First-principles data

Y2MgGe2 (#127), cell and coordinates from the r²SCAN meta-GGA / HSE06 + Boltzmann transport with a constant mean free path (remark: the same calculation in r2SCAN missed its lab check) / apparent charge-carrier density from the modulus of the mean Hall constant at 295 K: 1.56 ×10²² cm⁻³ / Hall-effect mobility at 295 K per nm of carrier mean free path: 1.13 cm²/Vs
hcp Sr (P63/mmc), r2SCAN structure / r2SCAN + SOC + Boltzmann transport with a constant mean free path (remark: the same calculation in r2SCAN missed its lab check) / apparent charge-carrier density from the modulus of the mean Hall constant at 295 K: 0.535 ×10²² cm⁻³ / Hall-effect mobility at 295 K per nm of carrier mean free path: 4.13 cm²/Vs
K4P3 (#63), structure optimized with r2SCAN, axes chosen so that c > b > a / HSE06 + Boltzmann transport with a constant mean free path (remark: the same calculation in r2SCAN missed its lab check; without dispersion, so weakly bound layers or chains may lie too far apart; so anisotropic that a polycrystal's value can lie far from the mean; numerically unsure, as it hardly conducts in one direction) / apparent charge-carrier density from the modulus of the mean Hall constant at 295 K: 0.145 ×10²² cm⁻³
FeSi-type PtGa, cell and coordinates from the r²SCAN meta-GGA / r2SCAN + SOC + Boltzmann transport with a constant mean free path (remark: the same calculation in r2SCAN missed its lab check) / apparent charge-carrier density from the modulus of the mean Hall constant at 295 K: 0.505 ×10²² cm⁻³ / Hall-effect mobility at 295 K per nm of carrier mean free path: 4.21 cm²/Vs
LiIrAl2 (#225), cell and coordinates from the r²SCAN meta-GGA / HSE06 + Boltzmann transport with a constant mean free path (remark: the same calculation in r2SCAN missed its lab check) / apparent charge-carrier density from the modulus of the mean Hall constant at 295 K: 12.9 ×10²² cm⁻³ / Hall-effect mobility at 295 K per nm of carrier mean free path: 0.571 cm²/Vs
LaPdCd2 (#63), at the r2SCAN equilibrium geometry, lattice constants ordered a < c < b / r2SCAN + SOC + Boltzmann transport with a constant mean free path (remark: the same calculation in r2SCAN missed its lab check; so anisotropic that a polycrystal's value can lie far from the mean) / apparent charge-carrier density from the modulus of the mean Hall constant at 295 K: 1.95 ×10²² cm⁻³ / Hall-effect mobility at 295 K per nm of carrier mean free path: 1.42 cm²/Vs
B1 lanthanum monotelluride, cell and coordinates from the r²SCAN meta-GGA / HSE06 + Boltzmann transport with a constant mean free path (remark: the same calculation in r2SCAN missed its lab check; without dispersion, so weakly bound layers or chains may lie too far apart) / apparent charge-carrier density from the modulus of the mean Hall constant at 295 K: 1.83 ×10²² cm⁻³ / Hall-effect mobility at 295 K per nm of carrier mean free path: 2.46 cm²/Vs
YPdGa2 (#63), at the r2SCAN equilibrium geometry, lattice constants ordered a < c < b / LAK + Boltzmann transport with a constant mean free path (remark: the same calculation in r2SCAN missed its lab check) / apparent charge-carrier density from the modulus of the mean Hall constant at 295 K: 1.52 ×10²² cm⁻³ / Hall-effect mobility at 295 K per nm of carrier mean free path: 2.60 cm²/Vs
Li2MgIn (#225), cell and coordinates from the r²SCAN meta-GGA / r2SCAN + SOC + Boltzmann transport with a constant mean free path (remark: the same calculation in r2SCAN missed its lab check) / apparent charge-carrier density from the modulus of the mean Hall constant at 295 K: 5.25 ×10²² cm⁻³ / Hall-effect mobility at 295 K per nm of carrier mean free path: 1.01 cm²/Vs
fluorite-type LuH2 (Fm-3m), r2SCAN structure / HSE06 + Boltzmann transport with a constant mean free path (remark: the same calculation in r2SCAN missed its lab check) / apparent charge-carrier density from the modulus of the mean Hall constant at 295 K: 48.0 ×10²² cm⁻³ / Hall-effect mobility at 295 K per nm of carrier mean free path: 0.0936 cm²/Vs
YHg3 (P63/mmc), r2SCAN structure / r2SCAN + SOC + Boltzmann transport with a constant mean free path (remark: the same calculation in r2SCAN missed its lab check; the mean Hall coefficient's sign depends on the scattering that is assumed) / apparent charge-carrier density from the modulus of the mean Hall constant at 295 K: 12.1 ×10²² cm⁻³ / Hall-effect mobility at 295 K per nm of carrier mean free path: 0.361 cm²/Vs
YRe4Si2 (#136), cell and coordinates from the r²SCAN meta-GGA / HSE06 + Boltzmann transport with a constant mean free path (remark: the same calculation in r2SCAN missed its lab check; so anisotropic that a polycrystal's value can lie far from the mean) / apparent charge-carrier density from the modulus of the mean Hall constant at 295 K: 6.34 ×10²² cm⁻³ / Hall-effect mobility at 295 K per nm of carrier mean free path: 0.522 cm²/Vs